hexagonal AlTi2N (space group No. 194), Cl on the N site, site fraction 1/8 by PBEsol => DOS within ~0.4 eV of E_F 0.461 states/eV per atom
orthorhombic Al6Ru (space group No. 63), Ge on the Ru site, site fraction 1/4 by PBEsol => DOS within ~0.4 eV of E_F 0.377 states/eV per atom
tetragonal Sn4Ir4Sr3 (space group No. 121), neutral H interstitial, simulation box of 33 atoms by r2SCAN+SOC => DOS within ~0.4 eV of E_F 0.422 states/eV per atom
tetragonal In3S4 (space group No. 141), Zr on the In site (6-fold site), site fraction 1/12 by PBEsol => DOS within ~0.4 eV of E_F 0.390 states/eV per atom
orthorhombic Rh4MgSr2As3 (space group No. 21), Ag on the Rh site (site 2 of 3), site fraction 1/12 by r2SCAN => DOS within ~0.4 eV of E_F 0.550 states/eV per atom
Ba2Zn4InGe3 (space group P-4m2), Si substituting for In, 1 in 4 by HSE06 => DOS within ~0.4 eV of E_F 0.224 states/eV per atom
SrMg2Pd (space group Cmcm), neutral Mg vacancy, 32-atom cell by HSEsol => DOS within ~0.4 eV of E_F 0.463 states/eV per atom
CuAl2-type NiTa2, vanadium on the Ni site, site fraction 1/8 by r2SCAN+rVV10 => DOS within ~0.4 eV of E_F 0.866 states/eV per atom
monoclinic Ni8IrTa2 (space group No. 12) by HSE06 (remark: doubtful: the average over energy may be far from the value at the Fermi level itself, and can even change the other way) => DOS within ~0.4 eV of E_F 0.562 states/eV per atom
6R-TaS2 (space group R3m), Pd substituting for Ta (site 1 of 2), 1 in 8 by mBEEF => DOS within ~0.4 eV of E_F 0.536 states/eV per atom
Mg7Au2In (space group I4/mmm), neutral Mg-on-Au antisite, 50-atom cell by PBEsol => DOS within ~0.4 eV of E_F 0.376 states/eV per atom
monoclinic Ga3Cu2Zr2 (space group No. 11), neutral H interstitial, simulation box of 28 atoms by r2SCAN (remark: doubtful: the average over energy may be far from the value at the Fermi level itself, and can even change the other way) => DOS within ~0.4 eV of E_F 0.292 states/eV per atom